DFT results

crystal  space group  case  method  remark  result
diamond-cubic Ge  -  Pt<sub>i</sub>, neutral defects, 1 × 10²⁰ cm⁻³, 300 K, RTA  PBEsol (partly with r²SCAN force constants) + T-matrix and Boltzmann transport  the same calculation in r2SCAN missed its lab check; from a small supercell, whose images affect the defect strongly; the host's gap nearly or wholly closes in this functional; rough, as an atom is too loosely held to be harmonic; sensitive to a small gap between the defect's levels  phonon frequency at 50% thermal conductivity accumulation 0.88 THz; phonon MFP at 50% thermal conductivity accumulation 290 nm
MoO2(acac)2 adsorbed on Mo(110) precovered with 1.1 acac per nm²  -  1.75 nm² cell, acac: acetylacetonate  RPBE//rev-vdW-DF2  the same calculation in rev-vdW-DF2 missed its lab check on clean surfaces; the program warned about an electronic state; the search may have missed a lower arrangement of the layer  surface binding energy of the adsorbate, E<sub>b</sub> (negative if bound) -2.29 eV
Al(CH3)2(Cp)* → Al(CH3)(Cp)* + CH<sub>3</sub>* on the Al/Rh-terminated RhAl(110) surface  -  -  harmonic transition-state theory on RPBE//rev-vdW-DF2  an adsorbate's ring lies on the surface, and has nearly left its metal  log10 k<sub>f</sub>(200 °C) in s⁻¹ 11.3; log10 k<sub>f</sub>(300 °C) in s⁻¹ 11.6; log10 k<sub>f</sub>(400 °C) in s⁻¹ 11.8; 300 °C reverse rate constant per site at unit coverages, log10(k/s⁻¹) 8.9
β-phase Si<sub>3</sub>N<sub>4</sub> (0001) surface with areal densities of 6.0 NH<sub>2</sub>/nm² and 6.0 NH/nm²  -  band of the rock of NH2 bonded to Si (one mode per cell) at the reacting site after the step N-H* + SiMe3Cl → N-SiMe2Cl* + CH4, cell area 1.5 nm²  DFT-PBEsol  not checked against measurements; the product may have lower forms; rough, from few k-points  IR intensity per cell summed over both in-plane directions 130 km/mol
wurtzite ZnO  #186  interstitial Ni diffusion, path: the lowest for long-range travel within one plane, charge +2  DFT-PBEsol  a rival form or path lies close; a doubtful electronic state; not checked against measurements  activation volume for migration (positive when the barrier increases with pressure) 5.2 Å³
zinc-blende BP  F-43m  Rh on B's site  DFT-HSE06  not converged with the cell's size; unreliable, as a larger cell changes the relaxation energy greatly  Franck–Condon shift for electron capture at charge +1 0.35 eV; mean energy of the phonons coupled to electron capture by a center of charge +1 42 meV
CHCOH adsorbed on Ir(100)  -  -  rev-vdW-DF2  this method missed its lab check on binding energies  Gibbs free energy change on adsorption (harmonic) at 200 °C and 10 Pa -2.98 eV; Gibbs free energy change on adsorption (harmonic) at 300 °C and 10 Pa -2.69 eV; Gibbs free energy change on adsorption (harmonic) at 400 °C and 10 Pa -2.41 eV
m-HfO<sub>2</sub>  -  substitutional vanadium impurity at the Hf site, charge -2, spin 3/2, about C1 symmetry, nucleus: Hf with 7 O at 2.01 to 2.27 Å, 3.11 Å from the atom with the most spin  DFT-HSE06  hardly checked against measurements for such a metal; the isotropic part lacks core polarization  ¹⁷⁷Hf Fermi contact hyperfine interaction 3.52 MHz; ¹⁷⁷Hf dipolar HFC A<sub>dip</sub> (A∥ = A<sub>iso</sub> + 2A_dip) 0.09 MHz
decomposition Si(CH<sub>3</sub>)(CHCH<sub>2</sub>)* → SiCHCH<sub>2</sub>* + CH<sub>3</sub>* on CuAl(001) in its η2 phase (Al/Cu-terminated, axes b < c < a)  -  -  RPBE//rev-vdW-DF2  not checked against measurements  reaction energy relative to isolated adsorbed species, without coadsorbate interactions 0.29 eV
(101) surface of α-cristobalite SiO<sub>2</sub> with 4.9 Q³ silanols/nm²  -  band of the Si-O stretch of OH bonded to Si (2 modes per cell) at the reacting site before the step Hf-O-H* + InMe3 → Hf-O-InMe2* + CH4 (earlier: HfCl4 binds at O-H and loses Cl as HCl, then H2O replaces the grafted group's Cl with OH, releasing HCl (three times)), cell area 1.6 nm²  rev-vdW-DF2  not checked against measurements  infrared intensity per cell for polarization perpendicular to the surface 100 km/mol
hydroxylated rutile SnO<sub>2</sub>(110) with terminal OH at 4.7 nm⁻² and bridging OH at 4.7 nm⁻²  -  reaction OH* + N2H4 → NHNH2* + H2O (surface group's replacement), 1.29 nm² surface cell  r²SCAN+rVV10  not checked against measurements; other bonds change too; sensitive to the slab's thickness  E(separated products) − E(separated reactants) -0.25 eV; E<sub>des</sub> (product) 0.02 eV
TiC  #225  Fe diffusing by the vacancy mechanism, at a C lattice site with a paired C vacancy, rich limits bounded by the pure elements or by spontaneously forming vacancies, no competing compounds included  DFT-r2SCAN  this method missed its lab check; a lower path may be missing; diffusion in real samples may be far faster  activation energy of diffusion with equilibrium vacancies, Ti-rich 2.13 eV; activation energy of diffusion with equilibrium vacancies, C-rich 2.93 eV
Si dangling bond (backed by two Si and one Ge) with added OH near the interface of SiO2 on Si0.5Ge0.5(001) strained to Si  -  depth in Si<sub>0.5</sub>Ge<sub>0.5</sub> = 0.8 Å, relative to interface 2  DFT-HSE06  one site in one model; the site was built around H, so may be tight; a lower structure may be missing; its depth differs with its charge; not checked against measurements  binding energy (positive if bound) relative to a free OH radical, charge 0 before and after 4.44 eV; binding energy of OH (positive for bound) referenced to the free OH radical, E<sub>F</sub> at the valence-band maximum of Si<sub>0.5</sub>Ge<sub>0.5</sub> 4.44 eV; binding energy relative to an isolated OH radical (positive if bound), E<sub>F</sub> at the middle of the Si<sub>0.5</sub>Ge<sub>0.5</sub> gap 4.44 eV; ΔE<sub>b</sub> (positive if bound) relative to a free OH radical for E<sub>F</sub> = E<sub>CBM</sub>(Si<sub>0.5</sub>Ge<sub>0.5</sub>) 4.11 eV
SiH3(NMe2) adsorbed on amorphous Ta2O5 with 4.7 OH per nm²  -  molecular adsorption, coverage 0.79 nm⁻²  RPBE-D3//r²SCAN+rVV10  not checked against measurements; one small patch, and a learned potential made the glass; the surface is metastable, as it has a lower form  adsorption energy, negative when adsorption is favourable -1.16 eV
interstitial H in amorphous In-Ga oxide (In:Ga = 1:1)  -  180-atom sample no. 1  HSE06 (relaxed in HSE06)  a learned potential made the glass; the activation energy is too high, to judge by measurements  percolation barrier for migration, referenced to the deepest site, charge +1 1.31 eV
amorphous In-Zn oxide (In:Zn = 5:1)  -  O atom (of those within 4 Å) whose 1s level changes most at an O vacancy holding one H (charge +1)  HSE06 ΔSCF on r²SCAN geometries  not checked against measurements; a learned potential made the glass; without the cell's charged background, about 0.2 eV higher per unit of positive charge; some sites include a lasting rearrangement of the glass  mean O 1s binding energy of 21 sites minus that of all O atoms in the defect-free film 0.19 eV; minimum ΔE<sub>B</sub>(O 1s) over 21 sites, referenced to the mean for O in the defect-free film -0.30 eV; O 1s core-level binding energy shift relative to the O average in the defect-free film (maximum over 21 sites) 0.73 eV; chemical shift of the O 1s binding energy with respect to its average in the defect-free film, averaged over the 8 O atoms bound to 3 In and 1 Zn 0.36 eV; mean O 1s core-level binding-energy shift over the 9 sites bonded to 4 In (relative to the O mean in the defect-free film) 0.06 eV
amorphous In-Ga-Zn oxide (In:Ga:Zn = 3:2:1)  -  O atom (bonded to 2 In and 1 Ga; 3.47 Å from the defect) at interstitial H (charge +1; as a hydroxyl; nearest metals Ga at 2.4 Å, Zn at 2.7 Å, In at 2.7 Å, Ga at 2.8 Å and In at 3.2 Å)  DFT-r2SCAN  not checked against measurements; a learned potential made the glass; without the cell's charged background, about 0.2 eV higher per unit of positive charge; with the core hole its sign may differ  initial-state chemical shift of the O 1s binding energy from its mean in the defect-free film -0.15 eV; initial-state chemical shift of the O 1s XPS binding energy from the same atom's defect-free value 0.11 eV
2H-MoTe2 (P63/mmc) with Ta on 4.17% of the Mo sites (5.4×10²⁰ cm⁻³)  -  bulk layered crystal, periodic array of neutral dopants, at the undoped r2SCAN+rVV10 lattice, no spin-orbit coupling  r²SCAN on r²SCAN+rVV10 geometries  not checked against measurements  free-hole-to-acceptor ratio p/N<sub>A</sub> 1
PdSi  #62  free-standing [100] NW (diameter 0.45 nm), 6-atom Pd<sub>3</sub>Si<sub>3</sub> repeat unit  RPBE on rescaled r²SCAN geometries  not checked against measurements; partly reconstructed from the ideal cut  excess energy with respect to bulk at 0 K 1.015 eV/atom; excess energy per unit nominal surface area at 0 K 1.21 J/m²
CH<sub>4</sub> adsorbate on a bare m-ZrO<sub>2</sub>(001) slab  -  molecular adsorption, coverage 0.93 nm⁻²  r²SCAN+rVV10  the surface is metastable, as it has a lower form  adsorption energy, negative when adsorption is favourable -0.27 eV
Pca2_1 Hf<sub>0.5</sub>Zr<sub>0.5</sub>O<sub>2</sub>(111) ferroelectric capacitor with Pt(111) electrodes under short-circuit boundary conditions  -  6 cation planes thick, ordered alloy, fcc Pt strained to fit the film, abrupt single-domain model, polarization counted from cubic fluorite, with 1/2 O added for each outermost cation at its top interface, polarized away from the top interface  LDA on r²SCAN+rVV10 geometries  not checked against measurements; an electrode reconstructed  E<sub>z</sub> in the film (+z along the out-of-plane polarization) -4.7 MV/cm
cubic GaAs  -  V<sub>Ga</sub>-As<sub>Ga</sub>, total magnetic moment 1 μB for q = 0 and 0 μB for q = -1  HISS  -  configuration coordinate displacement ΔQ for the 0/-1 transition 3.78 amu^½ Å; largest single-atom relaxation between charge states 0 and -1 0.30 Å
reaction Ni(dmap)2* → Ni(CH3N(CH3)CH2C(CH3)O)(dmap)* + H* on Ni/Si-terminated NiSi(111) precovered with 5.2 Cl per nm²  -  1.54 nm² cell, dmap: 1-dimethylamino-2-propoxide  harmonic transition-state theory on RPBE//rev-vdW-DF2  the layer rearranges into a higher form than its reference, and a lower one may exist; the search may have missed a lower arrangement of the layer; may be too fast, as any rise to the separated fragments isn't counted; the reactant is unbound in this method, so this means little  log10 k<sub>f</sub>(200 °C) in s⁻¹ -0.5; log10 k<sub>f</sub>(300 °C) in s⁻¹ 2.0; log10 k<sub>f</sub>(400 °C) in s⁻¹ 3.7
reaction Rh(CH2CHCHCH2)(Cp)* → Rh(cyclo[CCHCHCHCH])(CH2CHCHCH2)* + H* on Rh(211) precovered with 7.9 NH per nm²  -  surface cell area 1.78 nm²  optB88-vdW//rev-vdW-DF2  the same calculation in rev-vdW-DF2 missed its lab check on clean surfaces' barriers  forward barrier E<sub>a</sub>,fwd, referenced to the adsorbed reactant 0.90 eV; energy of the activated complex relative to the reactant in the gas phase -0.25 eV